| crystal | symmetry | theory | Sr 4d projected DOS at the Fermi level (states/eV per Sr atom) | Rh 4d projected DOS at the Fermi level (states/eV per Rh atom) | Zn 3d projected DOS at the Fermi level (states/eV per Zn atom) | Ge 4s projected DOS at the Fermi level (states/eV per Ge atom) | Ge 4p projected DOS at the Fermi level (states/eV per Ge atom) |
|---|---|---|---|---|---|---|---|
| Sr$_{2}$Rh$_{4}$ZnGe$_{3}$ | P$\bar{4}$m2, no. 115 | r²SCAN | 0.32 | 0.40 | 0.011 | 0.046 | 0.37 |